First-principles data

conversion of adsorbed CH2C(O)CH2O and adsorbed oxygen into adsorbed CH2C(O)CHO and adsorbed OH on Cu(111) by r2SCAN+rVV10//rev-vdW-DF2 (remark: the same calculation in rev-vdW-DF2 missed its lab check) -> Ea relative to separately adsorbed reactants 1.34 eV